Calculated properties

DFT-HSE06 gives Ti substituting for Sc in Na3ScF6 (space group P21/c) (1 in 4) (remark: doubtful: it includes the strain energy of another functional's geometry) a ΔE_sub of 1.98 eV. r2SCAN+rVV10 predicts that Ca₃Sn₅GeP₆ (space group Cm) has a theoretical energy band gap of 0.00 eV. PET-MAD-S 1.6 (machine-learned potential) predicts that NaAlSe₂ (space group C2/m) has a Voigt–Reuss–Hill shear modulus of 7.14 GPa, an isotropic Young's modulus in the Voigt–Reuss–Hill (VRH) scheme of 19.13 GPa, an isotropic Poisson ratio (VRH) of 0.339, a polycrystalline longitudinal sound velocity of 3.232 km/s, a transverse elastic wave velocity in the polycrystal of 1.596 km/s and a ΘD (elastic) of 170.2 K. HSE06+D3 predicts that a free-standing 2D crystal of InGaSSe (space group P3m1) (thickness of 2 layers) (remark: doubtful) has an ionization potential (IP) of 6.30 eV. HISS predicts that SnGe5S3Te3 (space group P1) has a theoretical maximum bandgap in the neighbourhood of the Fermi energy of 0.842 eV and a theoretical energy gap between occupied and unoccupied states of 0.842 eV. GW (G₀W₀@PBE) gives a free-standing 2D crystal of SnZnS₂ (space group Cm) (1L) a theoretical Eg^dir of 4.133 eV. DFT-r2SCAN gives the Mg₅La₄Y (101) surface (space group P4/mmm) (11.4 Å slab) a theoretical energy band gap of 0.00 eV. DFT-PBEsol predicts that La3Rh2NiSn3 (space group P-62m) has a mean density of states in a window of roughly ±0.2 eV centred on EF of 0.577 states/eV per atom, a Voigt–Reuss–Hill shear modulus of 43.29 GPa, an isotropic Young's modulus in the Voigt–Reuss–Hill (VRH) scheme of 113.6 GPa, a single-crystal elastic constant C11 of 147.8 GPa, a single-crystal elastic constant C12 of 71.75 GPa and a single-crystal elastic constant C13 of 77.58 GPa. DFT-PBEsol predicts that the B_Sn defect in stannite-type copper zinc tin selenide (1/4 substitution) has a theoretical energy gap between occupied and unoccupied states of 0.000 eV. HISS predicts that Ir₅InGa₄ (space group P4/mmm) has a theoretical energy band gap of 0.00 eV. DFT-HSE06 gives a slab model of the (001) surface of MnGaSn (thickness ≈ 12 Å, In substituted for the outermost Sn) a mean density of states in a window of roughly ±0.2 eV centred on EF of 0.375 states/eV per atom, a spin polarization near the Fermi level of -3.49 % and a maximum local spin moment of 3.819 μB. r2SCAN+D3(BJ) gives the Cl_Ga defect in beta-gallium monotelluride (1/16 substitution) (remark: doubtful: it includes the strain energy of another functional's geometry) a ΔE_sub of 0.92 eV. DFT-r2SCAN gives the SnSi₄C₂Ge₃ (100) surface (space group Imm2) (5.2 Å slab) a work function φ of 4.65 eV. SevenNet-0 (machine-learned potential) gives Fe₄SeS₅ (space group C2) (remark: doubtful: it relaxed to a cell whose proportions differ from the given one's by over 8%) a V/N of 14.4 Å³ per atom. mBEEF gives the Pb_Sb defect in Sc₄CuC₂Sb (space group P6̄m2) (1/4 substitution) (remark: doubtful: it includes the strain energy of another functional's geometry) a ΔE_sub of 0.44 eV. BEEF-vdW gives the neutral v_N defect (site 3 of 3) in HfZr₃N₂ (space group Cmmm) (24-atom simulation cell) a mean density of states in a window of roughly ±0.4 eV centred on EF of 0.600 states/eV per atom.